Simulation summary

crystal	system	theory	remark	result
amorphous InGaZnO4 with 6.9 OH per nm²	C atom (bonded to H and 2 C, and to In of the surface) of intact adsorbed MgCp2, coverage 0.86 per nm²	PBEsol ΔSCF on r2SCAN+rVV10 geometries	not checked against measurements; one small patch, and a learned potential made the glass; the surface is metastable, as it has a lower form; partly dissociated, with a bond stretched by over 18%; a bond of the surface opens	C 1s core-level shift (CLS) referenced to the C atom with H, 2 C and Mg neighbors in an isolated MgCp2 molecule -0.99 eV
SiO2 on 4H-SiC(11-20)	C atom (bonded to 1 O at 1.45 Å and 3 Si at 1.86 to 1.92 Å; 2.2 Å from the defect's centre; 0.7 Å into the 4H-SiC from the interface) at a Si dangling bond (backed by three C) with added F (charge 0; 0.2 Å into the 4H-SiC from the interface) in a stack	PBEsol ΔSCF on HSE06 geometries	atoms' shifts narrowly missed their lab check; one small model of the interface	C 1s core-level shift relative to the mean binding energy inside defect-free 4H-SiC 1.61 eV; initial-state (IS) core-level shift ΔEIS of C 1s, with the mean binding energy inside defect-free 4H-SiC taken as zero 1.28 eV; final-state contribution to the C 1s core-level shift relative to the mean line inside defect-free 4H-SiC 0.33 eV
clean Si(100)-p(2×2) with buckled dimers	C atom (bonded to 3 H and Si; one of 3 alike) of intact adsorbed SiMe3(OMe), surface coverage 0.85 nm⁻²	r2SCAN ΔSCF on r2SCAN+rVV10 geometries	not checked against measurements; at best metastable, as a reacted form is lower	core-level C 1s binding-energy shift (relative to C bonded to 3 H and Si in gaseous SiMe3(OMe)) -0.18 eV; initial-state part of the C 1s shift (relative to C bonded to 3 H and Si in gaseous SiMe3(OMe)) 1.43 eV; final-state (screening) part of the C 1s shift (relative to C bonded to 3 H and Si in gaseous SiMe3(OMe)) -1.61 eV
am-HfO2 with a surface OH concentration of 6.7 per nm²	C atom (bonded to 2 H, C and Al; one of 3 alike) of intact adsorbed AlEt3, surface coverage 0.84 nm⁻²	r2SCAN ΔSCF on r2SCAN+rVV10 geometries	not checked against measurements; one small patch, and a learned potential made the glass	XPS chemical shift of C 1s with respect to C bound to 2 H, C and Al in gaseous triethylaluminium -1.91 eV; initial-state part of the C 1s shift (relative to C bonded to 2 H, C and Al in gaseous AlEt3) -1.00 eV; final-state (screening) part of the C 1s shift (relative to C bonded to 2 H, C and Al in gaseous AlEt3) -0.91 eV
dehydrated amorphous SiO2 surface exposing strained silicon atoms and bearing 1.4 free OH groups per square nanometer	C atom (in C5H9O2; bonded to 4 C) of reacted tBuCOOH (split into C5H9O2 (on Si) and H (on O)), surface coverage 0.69 nm⁻²	HSE06 ΔSCF on r2SCAN+rVV10 geometries	not checked against measurements; one small patch, and a learned potential made the glass; the surface is metastable, as it has a lower form; other products may be lower	core-level C 1s binding-energy shift (relative to C bonded to 4 C in gaseous tBuCOOH) 0.07 eV
β-Si3N4(0001) surface with 6.0 NH2 and 6.0 NH groups per nm²	C atom (bonded to H and 2 C; one of 3 alike) of intact adsorbed MgCp2, surface coverage 0.67 nm⁻²	r2SCAN ΔSCF on r2SCAN+rVV10 geometries	not checked against measurements; partly dissociated, with a bond stretched by over 18%	C 1s core-level shift (CLS) referenced to the C atom with H, 2 C and Mg neighbors in an isolated MgCp2 molecule -2.43 eV; initial-state part of the C 1s shift (relative to C bonded to H, 2 C and Mg in gaseous MgCp2) -1.35 eV; final-state (screening) part of the C 1s shift (relative to C bonded to H, 2 C and Mg in gaseous MgCp2) -1.08 eV
clean RuAl(110) surface	C atom (in C4H11NSi; bonded to 3 H and C; C-C 1.51 Å) of reacted SiH3(NEt2) (split into C4H11NSi (on Al and Ru) and 2 × H (on Ru)), surface coverage 1.00 nm⁻²	PBEsol ΔSCF on r2SCAN+rVV10 geometries	not checked against measurements; other products may be lower	core-level C 1s binding-energy shift (relative to C bonded to 3 H and C in gaseous SiH3(NEt2), after adding the adsorbate-free surface's work function) -1.19 eV
am-Al2O3 with a surface OH concentration of 7.2 per nm²	C atom (bonded to N and 2 C; one of 2 alike) of intact adsorbed benzotriazole, surface coverage 0.90 nm⁻²	r2SCAN ΔSCF on r2SCAN+rVV10 geometries	not checked against measurements; one small patch, and a learned potential made the glass; the surface is metastable, as it has a lower form	core-level C 1s binding-energy shift (relative to C bonded to N and 2 C in gaseous benzotriazole, 1.38, 1.40 and 1.41 Å from its heavy neighbours) 0.15 eV; initial-state part of the C 1s shift (relative to C bonded to N and 2 C in gaseous benzotriazole, 1.38, 1.40 and 1.41 Å from its heavy neighbours) 1.06 eV; final-state (screening) part of the C 1s shift (relative to C bonded to N and 2 C in gaseous benzotriazole, 1.38, 1.40 and 1.41 Å from its heavy neighbours) -0.91 eV
AlN(10-10) with one NH2 on each surface Al atom and one H on each surface N atom	C atom (in C4H10Al; bonded to 2 H, C and Al; one of 2 alike) of the adsorbed product of the step N-H* + AlEt3 → N-AlEt2* + C2H6, surface coverage 1.08 nm⁻²	PBEsol ΔSCF on r2SCAN+rVV10 geometries	not checked against measurements; the product may have lower forms	XPS chemical shift of C 1s with respect to C bound to 2 H, C and Al in gaseous triethylaluminium -1.66 eV
0.25 ML O(hcp)/Ru(0001)-(2×2)	C atom (in CH3O3S; bonded to 3 H and S) of reacted MeSO3H (split into CH3O3S (on Ru) and H (on O)), surface coverage 0.99 nm⁻²	r2SCAN ΔSCF on r2SCAN+rVV10 geometries	not checked against measurements; other products may be lower; the hole is probably overscreened in this small cell	core-level C 1s binding-energy shift (relative to C bonded to 3 H and S in gaseous MeSO3H, after adding the adsorbate-free surface's work function) -0.47 eV; final-state (screening) part of the C 1s shift (relative to C bonded to 3 H and S in gaseous MeSO3H, after adding the adsorbate-free surface's work function) -1.67 eV
(110) surface of molybdenum with a 2×1 superstructure of oxygen in threefold hollows at half-monolayer coverage	C atom (in C2H8NSi; bonded to 3 H and N; one of 2 alike) of reacted SiH3(NMe2) (split into C2H8NSi (on Mo and O) and H (on Mo)), surface coverage 0.89 nm⁻²	RPBE ΔSCF on r2SCAN+rVV10 geometries	not checked against measurements; other products may be lower	core-level C 1s binding-energy shift (relative to C bonded to 3 H and N in gaseous SiH3(NMe2), after adding the adsorbate-free surface's work function) -0.78 eV
adsorbate-free Ir(111)	C atom (bonded to 2 H, C and Al, and to Ir of the surface) of intact adsorbed AlEt3, surface coverage 0.98 nm⁻²	r2SCAN ΔSCF on r2SCAN+rVV10 geometries	not checked against measurements; partly dissociated, with a bond stretched by over 18%	core-level C 1s binding-energy shift (relative to C bonded to 2 H, C and Al in gaseous AlEt3, after adding the adsorbate-free surface's work function) 0.17 eV; initial-state part of the C 1s shift (relative to C bonded to 2 H, C and Al in gaseous AlEt3, after adding the adsorbate-free surface's work function) 2.97 eV; final-state (screening) part of the C 1s shift (relative to C bonded to 2 H, C and Al in gaseous AlEt3, after adding the adsorbate-free surface's work function) -2.80 eV